Computed values

Within r2SCAN, the Ga_{Sn} defect (next to 6 Se) in a sheet of Sn2Se3S (1 in every 12 substituted) is found to have a maximum spin magnetic moment on a single atom of 0.056 μ_B.

In substituting for Ag in NiAg (R-3m) (1 in 16) was studied in PBE, where its maximum spin magnetic moment on a single atom equals 0.085 μ_B.